Relaxed structures from a DFT study of O at the Σ5 (210)[001] symmetric tilt grain boundary in fcc Au

They can include metastable forms and reference structures, such as a clean host or a free molecule. Learned potentials proposed many of the starting structures, and made any amorphous part.

A periodic cell (Au116O), relaxed in r2SCAN with the first 14 atoms held:
117
Lattice="8.249 0 0 0 9.2226 0 0 0 27.4484" pbc="T T T"
Au 1.565 3.724 0.496
Au 4.618 3.721 0.494
Au 3.091 1.327 0.609
Au 7.217 8.387 0.556
Au 7.221 1.814 1.338
Au 5.208 6.375 1.347
Au 0.982 6.38 1.353
Au 0.982 1.768 26.095
Au 5.208 1.764 26.102
Au 7.221 6.426 26.11
Au 3.091 5.938 26.84
Au 7.217 3.776 26.893
Au 1.565 8.335 26.952
Au 4.618 8.333 26.954
Au 1.123 0.02 2.182
Au 5.072 0.031 2.185
Au 7.227 4.543 2.207
Au 3.103 4.745 2.504
Au 1.075 2.75 3.102
Au 5.146 2.754 3.111
Au 3.107 7.464 3.137
Au 7.234 7.358 3.177
Au 7.24 0.903 4.04
Au 3.111 0.981 3.987
Au 1.001 5.523 4.149
Au 5.233 5.522 4.144
Au 7.255 3.652 5.019
Au 1.066 8.305 4.981
Au 5.184 8.301 4.975
Au 3.136 3.659 5.088
Au 1.066 1.84 5.88
Au 5.201 1.837 5.887
Au 3.131 6.446 5.913
Au 7.261 6.444 5.955
Au 3.142 0.007 6.775
Au 7.273 9.219 6.807
Au 1.079 4.579 6.891
Au 5.232 4.591 6.892
Au 5.22 7.367 7.729
Au 3.165 2.754 7.806
Au 7.291 2.754 7.804
Au 1.076 7.354 7.752
Au 1.105 0.935 8.625
Au 5.254 0.924 8.619
Au 3.123 5.49 8.678
Au 7.309 5.498 8.759
Au 3.135 8.308 9.496
Au 7.351 8.262 9.612
Au 5.275 3.645 9.688
Au 1.097 3.674 9.697
Au 5.138 6.407 10.382
Au 3.285 1.908 10.534
Au 7.319 1.717 10.593
Au 1.099 6.466 10.56
Au 5.233 9.075 11.241
Au 1.28 0.13 11.388
Au 3.248 4.631 11.517
Au 7.26 4.208 11.611
O 6.35 6.105 12.151
Au 3.129 7.448 12.328
Au 1.315 2.78 12.467
Au 7.671 7.852 12.689
Au 3.574 0.924 13.195
Au 1.048 5.434 13.177
Au 6.502 1.082 13.291
Au 5.088 3.432 13.285
Au 0.884 0.733 14.204
Au 3.582 5.606 14.291
Au 6.688 5.705 14.378
Au 5.071 8.012 14.376
Au 2.906 2.874 15.033
Au 7.243 2.928 15.136
Au 0.977 7.375 15.13
Au 3.068 0.022 15.914
Au 0.977 4.704 15.99
Au 7.062 9.22 15.952
Au 5.101 4.485 16.247
Au 0.975 1.845 16.873
Au 5.074 1.779 16.874
Au 3.065 6.492 16.905
Au 7.146 6.476 16.966
Au 5.088 8.276 17.739
Au 0.985 8.328 17.821
Au 2.991 3.685 17.866
Au 7.223 3.688 17.925
Au 3.05 0.921 18.73
Au 7.165 0.919 18.724
Au 1.005 5.56 18.817
Au 5.104 5.566 18.842
Au 1.008 2.762 19.694
Au 5.106 2.777 19.674
Au 3.062 7.388 19.659
Au 7.181 7.392 19.67
Au 5.126 0.003 20.557
Au 3.063 4.62 20.648
Au 7.189 4.63 20.649
Au 0.994 9.221 20.57
Au 3.071 1.846 21.519
Au 7.188 1.856 21.48
Au 1.007 6.461 21.571
Au 5.131 6.466 21.571
Au 3.071 8.283 22.374
Au 7.194 8.276 22.43
Au 1.015 3.704 22.469
Au 5.129 3.702 22.464
Au 0.961 0.926 23.299
Au 5.195 0.926 23.303
Au 7.203 5.523 23.406
Au 3.083 5.593 23.455
Au 7.204 2.754 24.269
Au 3.085 2.859 24.302
Au 1.053 7.375 24.344
Au 5.114 7.37 24.345
Au 3.085 0.147 24.95
Au 7.212 9.156 25.239
Au 1.116 4.644 25.266
Au 5.063 4.64 25.266

A periodic cell (Au116O), relaxed in r2SCAN with the first 14 atoms held:
117
Lattice="8.249 0 0 0 9.2226 0 0 0 27.4484" pbc="T T T"
Au 1.565 3.724 0.496
Au 4.618 3.721 0.494
Au 3.091 1.327 0.609
Au 7.217 8.387 0.556
Au 7.221 1.814 1.338
Au 5.208 6.375 1.347
Au 0.982 6.38 1.353
Au 0.982 1.768 26.095
Au 5.208 1.764 26.102
Au 7.221 6.426 26.11
Au 3.091 5.938 26.84
Au 7.217 3.776 26.893
Au 1.565 8.335 26.952
Au 4.618 8.333 26.954
Au 1.119 0.031 2.178
Au 5.068 0.036 2.176
Au 7.22 4.543 2.204
Au 3.096 4.75 2.5
Au 1.065 2.758 3.112
Au 5.133 2.758 3.102
Au 3.1 7.466 3.134
Au 7.224 7.36 3.178
Au 7.227 0.909 4.038
Au 3.098 0.979 3.985
Au 5.219 5.525 4.137
Au 0.989 5.527 4.15
Au 7.234 3.655 5.018
Au 1.049 8.308 4.967
Au 5.161 8.308 4.962
Au 3.102 3.658 5.08
Au 1.044 1.836 5.892
Au 5.173 1.843 5.866
Au 3.115 6.439 5.914
Au 7.226 6.448 5.952
Au 3.11 0.002 6.782
Au 7.234 0.001 6.788
Au 1.045 4.588 6.897
Au 5.178 4.589 6.877
Au 1.059 7.352 7.714
Au 5.166 7.373 7.746
Au 3.116 2.752 7.803
Au 7.235 2.753 7.788
Au 5.175 0.929 8.589
Au 1.052 0.935 8.65
Au 3.145 5.494 8.707
Au 7.212 5.491 8.713
Au 3.053 8.281 9.516
Au 7.305 8.278 9.509
Au 1.056 3.649 9.647
Au 5.183 3.616 9.698
Au 1.061 6.381 10.47
Au 5.184 6.365 10.541
Au 3.168 1.834 10.575
Au 7.198 1.837 10.576
Au 5.184 9.122 11.188
Au 1.058 0.081 11.404
Au 3.201 4.552 11.509
Au 7.173 4.558 11.518
Au 3.192 7.409 12.229
Au 7.183 7.404 12.227
Au 1.058 2.708 12.353
Au 5.189 3.255 13.072
Au 3.62 0.872 13.217
Au 6.756 0.868 13.214
Au 1.068 5.228 13.213
O 1.073 7.528 13.207
Au 3.688 5.492 14.18
Au 6.697 5.499 14.197
Au 5.183 7.898 14.307
Au 1.056 0.908 14.38
Au 3.08 2.859 15.072
Au 7.26 2.851 15.09
Au 1.031 7.479 15.345
Au 3.256 0.008 15.924
Au 7.085 0.017 15.925
Au 1.04 4.68 15.987
Au 5.177 4.495 16.234
Au 3.178 6.463 16.845
Au 5.163 1.804 16.93
Au 7.159 6.465 16.864
Au 1.045 1.87 16.978
Au 5.165 8.257 17.771
Au 3.059 3.701 17.889
Au 7.275 3.693 17.907
Au 1.041 8.31 17.899
Au 3.113 0.91 18.744
Au 7.213 0.907 18.739
Au 1.04 5.558 18.779
Au 5.165 5.552 18.843
Au 1.048 2.771 19.72
Au 5.155 2.775 19.7
Au 3.114 7.365 19.654
Au 7.212 7.37 19.671
Au 3.098 4.622 20.65
Au 7.229 4.622 20.649
Au 1.032 9.221 20.584
Au 5.164 9.218 20.571
Au 3.103 1.845 21.534
Au 7.217 1.855 21.497
Au 1.034 6.458 21.552
Au 5.163 6.458 21.578
Au 3.098 8.276 22.376
Au 7.221 8.273 22.435
Au 1.044 3.704 22.478
Au 5.152 3.704 22.477
Au 0.979 0.923 23.303
Au 5.212 0.92 23.309
Au 7.225 5.521 23.406
Au 3.091 5.594 23.455
Au 7.216 2.755 24.274
Au 3.098 2.862 24.316
Au 1.061 7.371 24.339
Au 5.128 7.372 24.344
Au 3.092 0.148 24.952
Au 7.219 9.156 25.244
Au 1.12 4.644 25.269
Au 5.069 4.648 25.267

A slab (Au116O), relaxed in r2SCAN with the first 14 atoms held:
117
Lattice="8.249 0 0 0 9.2226 0 0 0 39.73" pbc="T T F"
Au 5.315 1.647 18.042
Au 1.077 1.665 17.986
Au 7.352 6.333 17.99
Au 7.306 3.704 18.808
Au 3.163 5.833 18.756
Au 1.633 8.233 18.85
Au 4.664 8.226 18.871
Au 1.645 3.607 19.847
Au 4.696 3.619 19.857
Au 7.263 8.276 19.896
Au 3.159 1.224 19.983
Au 7.235 1.705 20.655
Au 1.012 6.257 20.672
Au 5.258 6.273 20.717
O 0.072 8.587 6.024
Au 1.311 1.039 6.345
Au 3.186 2.742 7.128
Au 1.255 7.18 7.073
Au 7.422 2.677 7.213
Au 7.04 8.985 7.669
Au 5.323 4.37 7.921
Au 1.161 4.532 7.85
Au 3.259 9.022 7.895
Au 3.302 6.235 8.612
Au 5.241 1.618 8.677
Au 7.301 6.267 8.677
Au 1.186 1.769 8.996
Au 5.271 8.108 9.579
Au 1.121 8.184 9.723
Au 3.255 3.613 9.823
Au 7.339 3.617 9.844
Au 7.272 0.784 10.552
Au 5.272 5.476 10.627
Au 3.257 0.806 10.674
Au 1.166 5.46 10.657
Au 3.223 7.269 11.507
Au 7.32 7.272 11.516
Au 1.154 2.686 11.638
Au 5.277 2.659 11.602
Au 1.121 9.118 12.428
Au 3.223 4.535 12.533
Au 7.309 4.539 12.534
Au 5.277 9.101 12.454
Au 3.21 1.744 13.446
Au 7.321 1.751 13.382
Au 1.135 6.366 13.421
Au 5.267 6.36 13.441
Au 3.198 8.177 14.259
Au 7.318 8.17 14.313
Au 1.15 3.615 14.366
Au 5.256 3.607 14.388
Au 1.079 0.82 15.172
Au 5.319 0.822 15.215
Au 7.322 5.421 15.291
Au 3.204 5.493 15.335
Au 7.316 2.657 16.181
Au 3.212 2.758 16.225
Au 1.171 7.266 16.215
Au 5.23 7.276 16.243
Au 3.184 0.044 16.845
Au 7.324 9.058 17.131
Au 1.224 4.527 17.152
Au 5.161 4.565 17.188
Au 1.154 9.147 21.529
Au 7.26 4.434 21.583
Au 5.121 9.133 21.56
Au 3.146 4.647 21.864
Au 5.174 2.649 22.479
Au 1.096 2.65 22.457
Au 7.274 7.254 22.537
Au 3.124 7.363 22.498
Au 3.133 0.879 23.341
Au 7.272 0.813 23.381
Au 1.03 5.431 23.505
Au 5.26 5.435 23.52
Au 1.085 8.21 24.349
Au 5.2 8.207 24.348
Au 3.143 3.569 24.448
Au 7.271 3.558 24.385
Au 1.094 1.74 25.252
Au 5.199 1.739 25.253
Au 3.147 6.352 25.291
Au 7.277 6.356 25.35
Au 7.272 9.141 26.139
Au 3.15 9.131 26.174
Au 1.077 4.505 26.264
Au 5.229 4.505 26.269
Au 7.28 2.67 27.135
Au 1.116 7.278 27.127
Au 5.194 7.28 27.128
Au 3.156 2.678 27.175
Au 1.097 0.859 28.011
Au 5.219 0.856 28.008
Au 3.16 5.382 28.097
Au 7.282 5.376 28.157
Au 7.284 8.179 28.875
Au 3.158 8.191 28.996
Au 1.111 3.597 29.092
Au 5.211 3.595 29.095
Au 1.114 6.34 29.845
Au 5.204 6.339 29.845
Au 3.16 1.805 29.898
Au 7.287 1.826 29.876
Au 1.036 9.102 30.624
Au 5.282 9.105 30.622
Au 7.288 4.471 31.238
Au 1.811 4.401 31.82
Au 4.52 4.405 31.834
Au 3.165 6.897 31.919
Au 0.424 2.141 32.387
Au 5.902 2.14 32.386
Au 0.406 6.673 32.547
Au 5.923 6.674 32.544
Au 3.163 2.14 32.719
Au 7.288 9.025 32.834
Au 1.802 9.007 33.259
Au 4.523 9.006 33.259

A slab (Au116O), relaxed in r2SCAN with the first 14 atoms held:
117
Lattice="8.249 0 0 0 9.2226 0 0 0 39.73" pbc="T T F"
Au 5.315 1.647 18.042
Au 1.077 1.665 17.986
Au 7.352 6.333 17.99
Au 7.306 3.704 18.808
Au 3.163 5.833 18.756
Au 1.633 8.233 18.85
Au 4.664 8.226 18.871
Au 1.645 3.607 19.847
Au 4.696 3.619 19.857
Au 7.263 8.276 19.896
Au 3.159 1.224 19.983
Au 7.235 1.705 20.655
Au 1.012 6.257 20.672
Au 5.258 6.273 20.717
O 1.137 2.546 5.886
Au 1.129 0.514 6.317
Au 3.013 2.765 7.029
Au 7.506 2.771 7.035
Au 1.133 7.22 7.162
Au 5.259 4.254 7.84
Au 3.22 8.976 7.917
Au 7.293 8.971 7.912
Au 1.137 4.628 8.036
Au 5.259 1.558 8.302
Au 3.377 6.215 8.596
Au 7.14 6.212 8.593
Au 1.138 1.694 9.007
Au 5.259 8.129 9.575
Au 3.225 3.574 9.758
Au 7.299 3.572 9.766
Au 1.133 8.149 9.816
Au 3.308 0.835 10.618
Au 7.21 0.834 10.612
Au 5.263 5.446 10.625
Au 1.137 5.461 10.725
Au 3.236 7.285 11.507
Au 7.286 7.29 11.524
Au 1.146 2.684 11.623
Au 5.255 2.688 11.583
Au 3.222 4.524 12.509
Au 7.299 4.53 12.506
Au 1.127 9.13 12.455
Au 5.262 9.117 12.466
Au 3.204 1.747 13.422
Au 7.312 1.763 13.39
Au 1.132 6.365 13.432
Au 5.261 6.359 13.427
Au 3.201 8.174 14.266
Au 7.312 8.175 14.326
Au 1.144 3.615 14.359
Au 5.255 3.614 14.395
Au 1.079 0.829 15.176
Au 5.31 0.83 15.217
Au 7.315 5.427 15.281
Au 3.2 5.488 15.323
Au 7.316 2.662 16.183
Au 3.21 2.758 16.218
Au 1.17 7.268 16.215
Au 5.226 7.275 16.244
Au 3.182 0.046 16.847
Au 7.322 9.06 17.134
Au 1.223 4.529 17.151
Au 5.159 4.568 17.19
Au 1.153 9.146 21.529
Au 7.259 4.434 21.582
Au 5.12 9.131 21.56
Au 3.146 4.648 21.864
Au 5.172 2.649 22.479
Au 1.095 2.651 22.456
Au 7.275 7.255 22.537
Au 3.122 7.362 22.499
Au 3.132 0.879 23.34
Au 7.269 0.814 23.38
Au 1.028 5.432 23.504
Au 5.259 5.437 23.52
Au 1.083 8.212 24.349
Au 5.198 8.208 24.347
Au 3.14 3.57 24.447
Au 7.268 3.56 24.384
Au 1.091 1.741 25.25
Au 5.196 1.742 25.254
Au 3.143 6.353 25.292
Au 7.273 6.358 25.349
Au 7.268 9.143 26.137
Au 3.146 9.132 26.174
Au 1.072 4.507 26.264
Au 5.224 4.506 26.268
Au 7.275 2.672 27.133
Au 1.11 7.279 27.127
Au 5.188 7.281 27.127
Au 3.148 2.68 27.174
Au 1.091 0.86 28.01
Au 5.213 0.858 28.006
Au 3.153 5.382 28.098
Au 7.275 5.377 28.156
Au 7.276 8.18 28.875
Au 3.149 8.191 28.994
Au 1.103 3.599 29.092
Au 5.204 3.597 29.094
Au 1.105 6.341 29.845
Au 5.197 6.342 29.844
Au 3.153 1.807 29.896
Au 7.279 1.827 29.873
Au 1.029 9.104 30.623
Au 5.273 9.107 30.62
Au 7.28 4.474 31.239
Au 1.802 4.404 31.821
Au 4.511 4.408 31.833
Au 3.156 6.901 31.916
Au 0.415 2.143 32.385
Au 5.893 2.142 32.383
Au 0.398 6.675 32.548
Au 5.915 6.677 32.543
Au 3.154 2.142 32.716
Au 7.279 9.027 32.831
Au 1.794 9.009 33.259
Au 4.514 9.009 33.257

A slab (Au116O), relaxed in r2SCAN with the first 14 atoms held:
117
Lattice="8.249 0 0 0 9.2226 0 0 0 39.73" pbc="T T F"
Au 5.315 1.647 18.042
Au 1.077 1.665 17.986
Au 7.352 6.333 17.99
Au 7.306 3.704 18.808
Au 3.163 5.833 18.756
Au 1.633 8.233 18.85
Au 4.664 8.226 18.871
Au 1.645 3.607 19.847
Au 4.696 3.619 19.857
Au 7.263 8.276 19.896
Au 3.159 1.224 19.983
Au 7.235 1.705 20.655
Au 1.012 6.257 20.672
Au 5.258 6.273 20.717
O 7.507 0.975 5.968
Au 1.264 0.647 6.473
Au 3.151 2.536 7.215
Au 7.301 2.697 7.174
Au 1.133 7.208 7.204
Au 6.879 8.737 7.43
Au 3.408 8.931 7.737
Au 5.186 4.318 7.909
Au 1.143 4.5 7.893
Au 7.16 6.204 8.515
Au 3.296 6.244 8.626
Au 5.275 1.554 8.768
Au 1.112 1.761 9.008
Au 5.306 8.052 9.585
Au 3.187 3.626 9.823
Au 7.308 3.643 9.774
Au 1.123 8.22 9.764
Au 3.248 0.784 10.636
Au 7.279 0.778 10.606
Au 5.259 5.437 10.656
Au 1.131 5.491 10.659
Au 3.227 7.258 11.503
Au 7.319 7.252 11.525
Au 5.261 2.646 11.567
Au 1.132 2.693 11.639
Au 1.127 9.128 12.446
Au 5.273 9.089 12.436
Au 3.207 4.519 12.538
Au 7.306 4.522 12.507
Au 3.208 1.742 13.434
Au 7.304 1.758 13.399
Au 1.138 6.356 13.436
Au 5.264 6.353 13.443
Au 3.199 8.172 14.251
Au 7.319 8.169 14.316
Au 1.137 3.609 14.372
Au 5.253 3.6 14.377
Au 1.079 0.822 15.174
Au 5.306 0.815 15.204
Au 7.314 5.418 15.287
Au 3.204 5.487 15.334
Au 7.307 2.656 16.189
Au 3.212 2.757 16.229
Au 1.167 7.267 16.215
Au 5.229 7.275 16.242
Au 3.182 0.041 16.842
Au 7.318 9.061 17.129
Au 1.223 4.529 17.155
Au 5.162 4.564 17.187
Au 1.153 9.146 21.529
Au 7.258 4.435 21.583
Au 5.12 9.131 21.56
Au 3.144 4.648 21.864
Au 5.17 2.648 22.478
Au 1.093 2.651 22.456
Au 7.271 7.254 22.537
Au 3.122 7.361 22.502
Au 3.129 0.879 23.338
Au 7.266 0.814 23.38
Au 1.024 5.431 23.504
Au 5.255 5.435 23.522
Au 1.078 8.211 24.348
Au 5.194 8.207 24.349
Au 3.136 3.569 24.447
Au 7.263 3.559 24.385
Au 1.087 1.74 25.25
Au 5.19 1.74 25.252
Au 3.138 6.352 25.292
Au 7.269 6.357 25.35
Au 7.263 9.143 26.137
Au 3.141 9.132 26.173
Au 1.066 4.505 26.265
Au 5.219 4.505 26.269
Au 7.269 2.67 27.133
Au 1.105 7.279 27.126
Au 5.182 7.28 27.128
Au 3.143 2.679 27.175
Au 1.085 0.859 28.01
Au 5.207 0.857 28.006
Au 3.146 5.381 28.097
Au 7.268 5.375 28.155
Au 7.27 8.18 28.874
Au 3.143 8.191 28.995
Au 1.097 3.597 29.094
Au 5.196 3.595 29.096
Au 1.096 6.341 29.842
Au 5.191 6.34 29.843
Au 3.146 1.804 29.897
Au 7.272 1.826 29.874
Au 1.022 9.104 30.624
Au 5.268 9.106 30.621
Au 7.268 4.477 31.237
Au 1.79 4.409 31.823
Au 4.498 4.413 31.835
Au 3.144 6.908 31.911
Au 0.404 2.148 32.384
Au 5.881 2.147 32.38
Au 0.386 6.682 32.544
Au 5.903 6.683 32.543
Au 3.142 2.148 32.718
Au 7.268 9.033 32.832
Au 1.782 9.015 33.261
Au 4.502 9.015 33.256

A slab (Au116O), relaxed in r2SCAN with the first 14 atoms held:
117
Lattice="8.249 0 0 0 9.2226 0 0 0 39.73" pbc="T T F"
Au 5.315 1.647 18.042
Au 1.077 1.665 17.986
Au 7.352 6.333 17.99
Au 7.306 3.704 18.808
Au 3.163 5.833 18.756
Au 1.633 8.233 18.85
Au 4.664 8.226 18.871
Au 1.645 3.607 19.847
Au 4.696 3.619 19.857
Au 7.263 8.276 19.896
Au 3.159 1.224 19.983
Au 7.235 1.705 20.655
Au 1.012 6.257 20.672
Au 5.258 6.273 20.717
Au 1.139 0.774 6.461
Au 3.12 2.593 7.166
Au 7.411 2.595 7.183
Au 1.138 7.252 7.165
Au 1.144 4.525 7.824
Au 3.289 8.944 7.823
Au 7.237 8.943 7.818
Au 5.266 4.259 7.872
Au 5.261 1.527 8.64
Au 3.328 6.205 8.559
Au 7.201 6.203 8.558
Au 1.145 1.769 9.038
Au 5.266 8.06 9.573
Au 3.209 3.624 9.798
Au 7.321 3.625 9.812
Au 1.137 8.193 9.795
Au 3.271 0.801 10.64
Au 7.254 0.803 10.633
Au 5.264 5.438 10.61
Au 1.139 5.468 10.643
Au 3.222 7.249 11.499
Au 7.303 7.255 11.512
Au 5.255 2.661 11.573
Au 1.147 2.696 11.655
Au 5.263 9.091 12.446
Au 3.218 4.526 12.526
Au 7.305 4.533 12.527
Au 1.129 9.124 12.46
Au 3.209 1.74 13.441
Au 7.308 1.759 13.4
Au 1.132 6.359 13.425
Au 5.261 6.351 13.43
Au 3.201 8.166 14.256
Au 7.315 8.167 14.313
Au 1.146 3.613 14.373
Au 5.252 3.6 14.383
Au 1.075 0.822 15.181
Au 5.311 0.813 15.21
Au 7.314 5.421 15.286
Au 3.201 5.485 15.328
Au 7.31 2.657 16.187
Au 3.214 2.755 16.23
Au 1.168 7.264 16.215
Au 5.228 7.27 16.243
Au 3.182 0.039 16.842
Au 7.321 9.057 17.134
Au 1.224 4.526 17.154
Au 5.16 4.563 17.186
Au 1.152 9.155 21.526
Au 7.26 4.433 21.583
Au 5.121 9.14 21.554
Au 3.145 4.638 21.87
Au 1.094 2.655 22.463
Au 5.173 2.654 22.487
Au 7.273 7.261 22.53
Au 3.121 7.366 22.479
Au 3.132 0.889 23.34
Au 7.267 0.827 23.381
Au 1.028 5.431 23.5
Au 5.255 5.437 23.518
Au 1.084 8.228 24.331
Au 5.194 8.224 24.33
Au 7.268 3.565 24.392
Au 3.141 3.568 24.474
Au 1.094 1.753 25.27
Au 5.192 1.754 25.276
Au 3.141 6.366 25.264
Au 7.272 6.371 25.321
Au 7.268 9.168 26.136
Au 3.144 9.166 26.16
Au 1.081 4.515 26.261
Au 5.215 4.514 26.268
Au 7.274 2.669 27.127
Au 1.098 7.311 27.082
Au 5.196 7.314 27.082
Au 3.149 2.684 27.258
Au 1.126 0.876 28.061
Au 5.174 0.873 28.059
Au 3.149 5.404 28.076
Au 7.273 5.405 28.106
Au 3.147 8.217 28.917
Au 7.275 8.232 28.877
Au 1.07 3.617 29.084
Au 5.233 3.616 29.085
Au 7.276 1.748 29.82
Au 1.069 6.386 29.776
Au 5.225 6.385 29.775
Au 3.152 2 30.15
Au 1.168 9.116 30.685
Au 5.13 9.113 30.681
Au 7.272 4.585 31.198
Au 3.147 7.093 31.742
Au 1.81 4.521 31.763
Au 4.483 4.524 31.766
Au 0.441 2.226 32.19
Au 5.845 2.224 32.178
Au 0.398 6.766 32.483
Au 5.897 6.765 32.481
Au 7.271 9.123 32.649
Au 3.145 2.44 32.982
Au 1.646 9.004 33.426
Au 4.647 9 33.424
O 3.15 0.842 34.409

A slab (Au115O), relaxed in r2SCAN with the first 14 atoms held:
116
Lattice="8.249 0 0 0 9.2226 0 0 0 39.73" pbc="T T F"
Au 5.315 1.647 18.042
Au 1.077 1.665 17.986
Au 7.352 6.333 17.99
Au 7.306 3.704 18.808
Au 3.163 5.833 18.756
Au 1.633 8.233 18.85
Au 4.664 8.226 18.871
Au 1.645 3.607 19.847
Au 4.696 3.619 19.857
Au 7.263 8.276 19.896
Au 3.159 1.224 19.983
Au 7.235 1.705 20.655
Au 1.012 6.257 20.672
Au 5.258 6.273 20.717
O 1.141 3.217 6.342
Au 3.003 2.483 7.104
Au 7.53 2.488 7.109
Au 1.143 7.226 7.249
Au 5.269 4.185 7.914
Au 3.115 8.979 7.914
Au 7.423 8.982 7.911
Au 1.144 4.593 8.028
Au 5.267 1.443 8.174
Au 3.426 6.233 8.579
Au 7.109 6.233 8.572
Au 1.146 1.606 9.032
Au 5.27 8.134 9.568
Au 3.202 3.571 9.771
Au 7.338 3.571 9.781
Au 1.14 8.127 9.86
Au 3.339 0.828 10.622
Au 7.195 0.828 10.619
Au 5.271 5.432 10.612
Au 1.143 5.455 10.655
Au 3.246 7.261 11.533
Au 1.152 2.683 11.632
Au 5.262 2.689 11.576
Au 7.288 7.266 11.551
Au 3.225 4.519 12.509
Au 7.308 4.526 12.507
Au 1.132 9.126 12.461
Au 5.267 9.105 12.458
Au 3.207 1.745 13.423
Au 7.316 1.761 13.39
Au 5.263 6.345 13.434
Au 1.139 6.355 13.409
Au 3.207 8.174 14.275
Au 7.314 8.174 14.332
Au 1.149 3.62 14.364
Au 5.257 3.608 14.397
Au 1.081 0.83 15.177
Au 5.311 0.828 15.21
Au 7.322 5.425 15.282
Au 3.198 5.488 15.328
Au 7.318 2.66 16.183
Au 3.209 2.761 16.224
Au 1.168 7.272 16.205
Au 5.228 7.271 16.243
Au 3.183 0.05 16.85
Au 7.319 9.059 17.138
Au 1.22 4.533 17.155
Au 5.16 4.566 17.191
Au 1.154 9.148 21.53
Au 7.26 4.437 21.583
Au 5.12 9.133 21.558
Au 3.146 4.65 21.863
Au 1.095 2.654 22.457
Au 5.174 2.653 22.48
Au 7.274 7.258 22.537
Au 3.123 7.365 22.5
Au 3.133 0.883 23.339
Au 7.268 0.819 23.379
Au 1.028 5.435 23.504
Au 5.257 5.441 23.521
Au 1.082 8.216 24.348
Au 5.197 8.213 24.347
Au 3.139 3.574 24.447
Au 7.268 3.564 24.385
Au 1.091 1.744 25.25
Au 5.195 1.746 25.254
Au 3.142 6.357 25.292
Au 7.272 6.362 25.348
Au 7.267 9.147 26.137
Au 3.145 9.136 26.173
Au 1.071 4.511 26.264
Au 5.223 4.51 26.268
Au 7.274 2.677 27.133
Au 1.108 7.283 27.127
Au 5.187 7.285 27.126
Au 3.147 2.685 27.174
Au 1.089 0.865 28.009
Au 5.211 0.863 28.006
Au 3.151 5.387 28.097
Au 7.273 5.382 28.156
Au 7.274 8.185 28.874
Au 3.148 8.197 28.993
Au 1.102 3.604 29.091
Au 5.202 3.602 29.093
Au 1.103 6.346 29.845
Au 5.194 6.346 29.844
Au 3.151 1.813 29.896
Au 7.277 1.833 29.873
Au 1.026 9.109 30.621
Au 5.272 9.113 30.619
Au 7.276 4.477 31.238
Au 1.798 4.407 31.821
Au 4.507 4.41 31.831
Au 3.152 6.904 31.915
Au 0.411 2.147 32.388
Au 5.89 2.146 32.384
Au 0.394 6.678 32.548
Au 5.911 6.679 32.543
Au 3.151 2.146 32.716
Au 7.276 9.03 32.832
Au 1.79 9.012 33.256
Au 4.511 9.012 33.255

A slab (Au116O), relaxed in r2SCAN with the first 14 atoms held:
117
Lattice="8.249 0 0 0 9.2226 0 0 0 39.73" pbc="T T F"
Au 5.315 1.647 18.042
Au 1.077 1.665 17.986
Au 7.352 6.333 17.99
Au 7.306 3.704 18.808
Au 3.163 5.833 18.756
Au 1.633 8.233 18.85
Au 4.664 8.226 18.871
Au 1.645 3.607 19.847
Au 4.696 3.619 19.857
Au 7.263 8.276 19.896
Au 3.159 1.224 19.983
Au 7.235 1.705 20.655
Au 1.012 6.257 20.672
Au 5.258 6.273 20.717
O 0.033 2.033 5.451
Au 1.219 0.696 6.341
Au 7.328 2.877 7.005
Au 3.142 2.605 7.203
Au 1.186 7.262 7.16
Au 3.287 8.999 7.826
Au 5.206 4.337 7.923
Au 1.19 4.564 7.875
Au 7.339 8.958 7.938
Au 5.337 1.557 8.585
Au 7.217 6.206 8.567
Au 3.32 6.262 8.632
Au 1.09 1.761 8.957
Au 5.272 8.097 9.578
Au 7.286 3.598 9.732
Au 3.171 3.631 9.816
Au 1.165 8.188 9.806
Au 3.266 0.831 10.611
Au 7.249 0.83 10.643
Au 5.267 5.464 10.638
Au 1.1 5.468 10.671
Au 3.224 7.272 11.514
Au 7.306 7.28 11.533
Au 1.121 2.688 11.611
Au 5.236 2.682 11.574
Au 3.204 4.53 12.528
Au 7.296 4.524 12.496
Au 1.128 9.133 12.46
Au 5.258 9.112 12.451
Au 3.196 1.75 13.424
Au 7.302 1.766 13.396
Au 1.134 6.361 13.432
Au 5.263 6.358 13.433
Au 3.201 8.175 14.261
Au 7.312 8.175 14.325
Au 1.137 3.614 14.358
Au 5.254 3.611 14.387
Au 1.077 0.829 15.179
Au 5.303 0.828 15.212
Au 7.316 5.425 15.281
Au 3.201 5.486 15.328
Au 7.312 2.661 16.183
Au 3.211 2.758 16.223
Au 1.167 7.268 16.215
Au 5.227 7.275 16.242
Au 3.18 0.044 16.846
Au 7.317 9.061 17.131
Au 1.222 4.529 17.152
Au 5.161 4.568 17.189
Au 1.154 9.144 21.529
Au 7.26 4.434 21.582
Au 5.12 9.131 21.56
Au 3.145 4.646 21.865
Au 1.095 2.649 22.455
Au 5.171 2.647 22.478
Au 7.274 7.254 22.537
Au 3.124 7.36 22.502
Au 3.131 0.878 23.34
Au 7.268 0.813 23.38
Au 1.027 5.43 23.505
Au 5.258 5.435 23.521
Au 1.081 8.21 24.349
Au 5.197 8.206 24.349
Au 3.139 3.568 24.448
Au 7.267 3.558 24.383
Au 1.09 1.739 25.25
Au 5.194 1.74 25.253
Au 3.142 6.351 25.293
Au 7.272 6.357 25.35
Au 7.267 9.141 26.138
Au 3.145 9.13 26.174
Au 1.07 4.504 26.265
Au 5.223 4.504 26.269
Au 7.273 2.67 27.133
Au 1.109 7.277 27.128
Au 5.186 7.279 27.128
Au 3.147 2.678 27.174
Au 1.088 0.858 28.01
Au 5.212 0.855 28.006
Au 3.15 5.38 28.099
Au 7.273 5.374 28.156
Au 7.274 8.178 28.875
Au 3.148 8.189 28.994
Au 1.102 3.596 29.093
Au 5.201 3.594 29.096
Au 1.101 6.339 29.845
Au 5.196 6.338 29.845
Au 3.151 1.803 29.896
Au 7.277 1.824 29.874
Au 1.028 9.102 30.624
Au 5.271 9.104 30.621
Au 7.276 4.472 31.24
Au 1.798 4.404 31.822
Au 4.507 4.407 31.834
Au 3.152 6.901 31.914
Au 0.412 2.142 32.385
Au 5.889 2.141 32.383
Au 0.394 6.675 32.548
Au 5.911 6.676 32.544
Au 3.15 2.142 32.717
Au 7.275 9.027 32.832
Au 1.789 9.009 33.26
Au 4.51 9.008 33.257
